1. Ir (space group Fm-3m), under a constant hydrostatic pressure of 8 GPa, in tension along [100], other stresses relaxed, stress and strain counted from the hydrostatic state: RPBE (remark: past the first instability in r2SCAN) true tensile stress at 27.5% strain 51.1 GPa, true tensile stress at 30% strain 50.6 GPa, true tensile stress at 32.5% strain 49.6 GPa